Pt₁₂AuSb₃ [P4/mmm], neutral vacant Pt site (site 1 of 5), 32 atoms per supercell, pure elements as reference by r²SCAN+SOC => formation enthalpy 0.89 eV
TiNbMo₂ [Fm3̄m], (110) face, t_film = 8.9 Å by MS-PBEl (remark: doubtful: it includes the strain energy of another functional's geometry) => specific surface energy 2.44 J m-2
TaFe2Pt [I-4m2], (100) surface, 3.7 Å film by r²SCAN => total magnetic moment per atom 1.15 μ_B/atom
CaIrO₃ (calcium iridate) [R3̄], (0001) face, t_film = 19.4 Å by TASK => work function 4.56 eV
MgIn₇ [Fm3̄m], neutral Mg interstitial, supercell size: 32 atoms, chemical potential limit: Mg-rich by PBEsol (remark: doubtful) => formation enthalpy 0.84 eV
In₆AlGaAs₆P₂ [I4/mmm] by r²SCAN => ρ 6.284 g/cm^3, ⟨dNN⟩ 2.693 angstrom, lattice parameter a 5.560 angstrom, unit-cell parameter c 22.18 angstrom, mean nearest-neighbour (NN) distance of gallium for a coordination number of 6 2.732 angstrom, mean nearest-neighbour (NN) distance of aluminum for a coordination number of 6 2.712 angstrom
Ba₃Al₂Ge₂ [Immm], (100) face, t_film = 10.8 Å by PBEsol => specific surface energy 0.85 J m-2
W₂S₃Te [C2/m], 2D form, 1L by rVV10 (remark: doubtful) => harmonic mean of the directional hole effective masses 3.397 mₑ
CdP2 [Pna21], Li substituting for Cd, 1 in 8 by LDA (remark: doubtful: it includes the strain energy of another functional's geometry) => energy of substitution 0.12 eV
YbMn₂Ge₂ [I4/mmm], (100) face, t_film = 5.8 Å by PBEsol (remark: doubtful) => electronic density of states near the Fermi level (within about 0.2 eV) 1.221 states/eV per atom
Mg2VO4 [Fd-3m], Ni substituting for V, 1 in 4 by HSE06 (remark: doubtful: the result may owe much to the strain of another method's geometry) => electronic density of states near the Fermi level (within about 0.4 eV) 0.040 states/eV per atom
CrB-type tantalum monoboride, Hf on the Ta site, on 1 of 14 sublattice sites by SevenNet-l3i5 (machine-learned potential) => energy of substitution 0.08 eV
B3 beryllium selenide, Te on the Be site, on 1 of 27 sublattice sites by PET-OMat-S (machine-learned potential) => energy of substitution 5.06 eV
Ir₂CuAl₄ [R3̄m], (0001) face, t_film = 13.3 Å by HLE17 (remark: doubtful: the k-mesh, or the interpolation on it, may be too coarse) => electronic density of states near the Fermi level (within about 0.2 eV) 0.338 states/eV per atom
inverse perovskite Yb₃SnO, Bi on the Sn site, on 1 of 8 sublattice sites by BEEF-vdW (remark: doubtful) => electronic density of states near the Fermi level (within about 0.4 eV) 0.080 states/eV per atom
GeRhTe₃ [R3̄] by HSE06+D3 => average volume per atom 26.9 A^3/atom
Sn₆InGe₂₃C₆ [Cm] by HSE06 => electronic density of states near the Fermi level (within about 0.4 eV) 0.083 states/eV per atom
Fe3PtNi4 [I4/mmm], neutral Fe vacancy (next to 4 Fe and 8 Ni), 32-atom cell, from the pure elements by r²SCAN => formation enthalpy 1.56 eV
MgYPt₂ [P4/mmm] by PBEsol => electronic density of states near the Fermi level (within about 0.2 eV) 0.323 states/eV per atom, Hill shear modulus 42.02 GPa, Hill Young's modulus EH 113.5 GPa, C11 158.4 GPa, C12 112.9 GPa, C13 102.5 GPa
Cs3Te2Se2 [P-1], (110) surface, 13.1 Å film by PBEsol => work function 3.58 eV
Li3SbS4 [Pmn21] by HSE06 => theoretical electronic band gap 3.27 eV
AuCuIn4 [P4/mmm], neutral Au-on-Cu antisite, 24-atom cell, from the pure elements by LDA (remark: doubtful: it includes the strain energy of another functional's geometry) => formation enthalpy -0.82 eV
K3HfTa2O9 [P-3m1], Ru substituting for Ta, 1 in 6 by PBEsol => electronic density of states near the Fermi level (within about 0.4 eV) 0.309 states/eV per atom
MgHg₂S₃ [Imm2] by PET-MAD-S 1.6 (machine-learned potential) => formation enthalpy -0.70 eV per atom